Calculated properties

When Fe on In's site in BiInSe3 (R3m) (in the growth that favours it most) is calculated with r²SCAN+rVV10 with HSE06 band edges, the formation energy with Fermi level in mid gap is 0.67 eV.
When the (011) surface of LaZn2GaAl (Imm2) (outermost layer half a layer of La, subsurface Zn) is calculated with DFT-r2SCAN, the work function is 3.03 eV.
We ran r²SCAN+rVV10 on a disordered solid solution of PbxCa1−xSe (x = 0.756) (Fm-3m) and found that its formation energy is -1.06 eV per atom.
When a V_Ti center in Sr2TiO3F2 (P4/nmm) (in the growth that favours it most) is calculated with r²SCAN with HSE06 band edges, the formation energy with Fermi level at valence band top (charge -4) is 12.77 eV.
We ran DFT-HSE06 on a nearest-neighbor Sb_Sn–Ga_Sn pair in rutile SnO2 (remark: shallow levels aren't counted) and found that its highest stable charge is 2 e and its lowest stable charge is 0 e.
We ran RPA+ on r²SCAN's orbitals on interstitial potassium diffusion in ordered crystalline InGaZnO4 (1+ charge state) (remark: r2SCAN's barrier changed by -0.36 eV from the smaller supercell to the larger, so it may not be converged in the cell's size; In r2SCAN a form with the displaced host atom further from the guest, or the host further rearranged, lies up to 0.2 eV below the lowest compact form; this method missed its lab check) and found that its migration barrier (along [0 1 0]) is 0.98 eV.
When the (100) surface of Ba5B4O10F2 (C2/c) (outermost layer half a layer of Ba, subsurface O) is calculated with DFT-r2SCAN, the surface energy is 0.75 J/m².
When Zn on Mg's site in Mg3ZnTe4 (P-43m) (in the growth that favours it most) is calculated with r²SCAN+rVV10 with HSE06 band edges, the formation energy with Fermi level at valence band top (charge +2) is 0.88 eV and the formation energy with Fermi level at valence band top (charge 0) is 0.06 eV.
When the (110) surface of ordered Ba0.25Sr0.75S (P4/mmm) (outermost layer BaSr3S4, subsurface BaSr3S4) is calculated with r²SCAN+rVV10, the filled surface states above valence top is 0.18 eV and the tensile surface stress averaged over directions is 0.9 N/m.
We ran r²SCAN with HSE06 band edges on a Na_Dy center in Dy2O3 (Ia-3) (site 8a at 0 0 0) (remark: further charges may be stable) and found that its zero phonon line (electron capture at charge -1) is 4.01 eV, its relaxation energy (electron capture at charge -1) is 1.11 eV, its mean phonon energy (electron capture at charge -1) is 45 meV, its lower bound on the Huang Rhys factor (electron capture at charge -1) is 24.4, its classical barrier to nonradiative capture (electron capture at charge -1) is 1.89 eV and its emission peak if radiative (electron capture at charge -1) is 2.90 eV.
When S vacancy in Mo2Se3S (P3m1) is calculated with r²SCAN+rVV10 with HSE06 band edges, the zero phonon line (hole capture at charge -1) is 0.87 eV, the relaxation energy (hole capture at charge -1) is 0.07 eV, the emission peak if radiative (hole capture at charge -1) is 0.80 eV and the emission width at 300 K (hole capture at charge -1) is 0.14 eV.
We ran r²SCAN with HSE06 band edges on P on S's site in rock-salt CaS (Fm-3m) and found that its zero phonon line (electron capture at charge 0) is 1.99 eV, its relaxation energy (electron capture at charge 0) is 0.51 eV, its mean phonon energy (electron capture at charge 0) is 33 meV, its lower bound on the Huang Rhys factor (electron capture at charge 0) is 15.7, its classical barrier to nonradiative capture (electron capture at charge 0) is 1.07 eV and its emission peak if radiative (electron capture at charge 0) is 1.48 eV.
We ran DFT-r2SCAN on the (010) surface of Ca2RuIrGe2 (Ibam) (ending in Ca over Ge) and found that its surface energy is 0.48 J/m².
We ran r²SCAN+rVV10 on the (001) surface of ordered Sb2Se1.5S1.5 (P2_1/m) (outermost layer Se, subsurface Sb and S, from the bulk band edges) and found that its electron affinity is 4.25 eV.
When the (001) surface of La2IrIn8 (P4/mmm) (outermost layer LaIn, subsurface 2 In) is calculated with DFT-r2SCAN, the work function is 3.25 eV.
We ran r²SCAN with HSE06 band edges on a Cu_i center in low-temperature Ag7PS6 argyrodite (remark: further charges may be stable) and found that its transition level above valence band (+1/-1) is 1.93 eV and its transition level below conduction band (+1/-1) is 0.04 eV.
When the (10-14) surface of SrTi(BO3)2 (R-3) (ending in O over O and B, from the bulk band edges) is calculated with DFT-r2SCAN, the electron affinity is 3.59 eV.
We ran DFT-r2SCAN on the (112) surface of LaFe2AsN (Cmcm) (outermost layer FeAs, subsurface Fe) and found that its outer atoms move out from slab middle (As) is 0.12 Å and its outer atoms move out from slab middle (Fe) is -0.36 Å.
We ran DFT-HSE06 on a vacancy of O next to interstitial H in cubic Y2O3 (Ia-3) and found that its transition level above valence band (-1/-2) is 5.58 eV and its transition level below conduction band (-1/-2) is 0.08 eV.
When a F_O center in cubic antiperovskite Na3OCl (in the growth that favours it most) is calculated with r²SCAN with HSE06 band edges (remark: further charges may be stable), the formation energy with Fermi level at valence band top (charge +1) is -2.47 eV and the formation energy with Fermi level at valence band top (charge 0) is 1.09 eV.
We ran DFT-r2SCAN on the (110) surface of Zn2BeO3 (Imm2) (outermost layer half a layer of O, subsurface Zn) and found that its tensile surface stress averaged over directions is 1.3 N/m.
We ran r²SCAN+rVV10 on the (11-1) surface of MgAu2F8 (C2/m) (ending in F over F, Au (out of AuF), F (out of AuF), F and Mg, from the bulk band edges) and found that its ionization potential is 8.58 eV.
When the (100) surface of GdPt4In (F-43m) (outermost layer half a layer of Gd, subsurface 2 Pt) is calculated with DFT-r2SCAN, the surface energy is 1.37 J/m².
When Ti on Al's site next to Zn on Al's site in wurtzite AlN (P63mc) is calculated with DFT-r2SCAN (remark: at or just beyond a band edge in HSE06), the transition level above valence band (-1/-2) is 5.10 eV.
We ran DFT-r2SCAN on a small hole polaron in Ge2SiO6 (C2/c) and found that its trapping energy is 0.78 eV, its level above valence band is 2.20 eV and its distortion energy is 1.42 eV.
When a V_Na^{0} center in NaMgAs (P4/nmm) (Na-rich) is calculated with DFT-r2SCAN, the unrelaxed formation energy is 2.27 eV.
In experiments on Fe3O4 (magnetite), the work function is 4.05 eV (single crystal, 4.2 K, photothreshold, cleaved natural crystal, below Verwey transition, photoemission threshold). We ran DFT-r2SCAN on the (110) surface of Fe3O4 (Imma) (outermost layer half a layer of Fe, subsurface Fe2O4) and found that its work function is 4.00 eV.
When a V_Ba^{0} center in BaMnSb2 (I4/mmm) (Ba-rich) is calculated with r²SCAN+rVV10 (remark: Another defect let the crystal relax to a form that is 7 meV per atom lower, so the crystal may be unstable, though in a metal so small a gain may come from the sampling of k-points), the unrelaxed formation energy is 4.49 eV and the change of net moment is 0.0 μB.
When the (100) surface of double perovskite CaFeTi2O6 (outermost layer 3 O, subsurface O, from the bulk band edges) is calculated with DFT-HSE06, the electron affinity is 3.99 eV.
We ran r²SCAN with HSE06 band edges on an Al_Zn center in ZnGaAsS (R3m) and found that its transition level above valence band (+1/0) is 1.90 eV and its transition level below conduction band (+1/0) is 0.02 eV.
When the (100) surface of Zr4NbGa3 (I4/mcm) (outermost layer Zr, subsurface Ga) is calculated with DFT-r2SCAN, the tensile surface stress averaged over directions is 1.8 N/m.
When a V_Ga center in CdGaSbSe (R3m) is calculated with DFT-HSE06 (remark: further charges may be stable), the transition level above valence band (+1/-1) is 0.11 eV, the transition level below conduction band (+1/-1) is 0.86 eV, the transition level above valence band (-1/-2) is 0.64 eV and the transition level below conduction band (-1/-2) is 0.33 eV.